First-principles data

Q: What does r2SCAN+rVV10 give for H_1 on monolayer MoS₂ (remark: not checked against measurements)?
A: The adsorption energy from the free atom (negative if bound) is -0.756 eV.

Q: What does HSE06+D3(BJ)//r2SCAN+rVV10 give for one Ru atom adsorbed on the bare (0001) surface of α-Al₂O₃ (remark: the same calculation in r2SCAN+rVV10 missed its lab check on metal adatoms; functionals disagree on its spin)?
A: The adsorption energy from the free atom (negative if bound) is -1.633 eV.

Task: estimate the HSE06+D3(BJ)//r2SCAN+rVV10 result for an isolated Cu adatom on the clean p(2×2) buckled-dimer Si(100) surface (remark: the same calculation in r2SCAN+rVV10 missed its lab check on metal adatoms; the adatom is metastable, as it's lower once it enters or rearranges the surface; D3's coefficients switch near this geometry).
Answer: adsorption energy from the free atom (negative if bound) -2.860 eV

Q: What does RPBE give for Co_1 on Os(0001) (remark: the same calculation in r2SCAN+rVV10 missed its lab check on metal adatoms)?
A: The adsorption energy from the free atom (negative if bound) is -3.844 eV.

Task: estimate the PBEsol result for Ir_1 on Ag(111) (remark: the same calculation in r2SCAN+rVV10 missed its lab check on metal adatoms).
Answer: adsorption energy from the free atom (negative if bound) -3.865 eV

Task: estimate the RPBE result for Ag/θ-TaN(0001) (single adatom, clean Ta-terminated surface) (remark: the same calculation in r2SCAN+rVV10 missed its lab check on metal adatoms).
Answer: adsorption energy from the free atom (negative if bound) -2.589 eV

Q: What does RPBE give for a single Cu adatom on Mo(110) with Ru in a quarter of its top layer (remark: the same calculation in r2SCAN+rVV10 missed its lab check on metal adatoms; the added element's arrangement is assumed)?
A: The adsorption energy from the free atom (negative if bound) is -2.959 eV.

Task: estimate the r2SCAN+rVV10 result for a single Mo adatom on fcc Co(111) (remark: this method missed its lab check on metal adatoms).
Answer: adsorption energy from the free atom (negative if bound) -3.590 eV

Q: What does RPBE give for an isolated Cu adatom on Cu(111) with in-surface Pt at a concentration of 1/4 ML (remark: the same calculation in r2SCAN+rVV10 missed its lab check on metal adatoms; the added element's arrangement is assumed)?
A: The adsorption energy from the free atom (negative if bound) is -2.290 eV.

Q: What does r2SCAN+rVV10 give for Co_1 on Au(111) (remark: this method missed its lab check on metal adatoms)?
A: The adsorption energy from the free atom (negative if bound) is -3.104 eV.

Task: estimate the PBEsol result for Ru_1 on Pt(111) (remark: the same calculation in r2SCAN+rVV10 missed its lab check on metal adatoms).
Answer: adsorption energy from the free atom (negative if bound) -5.271 eV

Q: What does RPBE give for a single Mo adatom on the Ta(110) surface whose outermost layer is one-quarter Zn (remark: the same calculation in r2SCAN+rVV10 missed its lab check on metal adatoms; the added element's arrangement is assumed)?
A: The adsorption energy from the free atom (negative if bound) is -4.545 eV.

Task: estimate the rev-vdW-DF2 result for a single Rh atom adsorbed on TiN(111) with a complete O overlayer at the bulk-continuation N sites (remark: the same calculation in r2SCAN+rVV10 missed its lab check on metal adatoms; an idealized termination).
Answer: adsorption energy from the free atom (negative if bound) -2.785 eV

Task: estimate the RPBE result for Cu on W(110)-supported pseudomorphic bilayer Ta (one adatom) (remark: the same calculation in r2SCAN+rVV10 missed its lab check on metal adatoms; the added element's arrangement is assumed).
Answer: adsorption energy from the free atom (negative if bound) -3.280 eV

Q: What does PBEsol give for a single Cu adatom on Ru(0001) with Pd in a quarter of its top layer (remark: the same calculation in r2SCAN+rVV10 missed its lab check on metal adatoms; the added element's arrangement is assumed)?
A: The adsorption energy from the free atom (negative if bound) is -3.581 eV.

Q: What does rev-vdW-DF2 give for a single F adatom on bare AlN(10-10) (remark: not checked against measurements)?
A: The adsorption energy from the free atom (negative if bound) is -4.760 eV.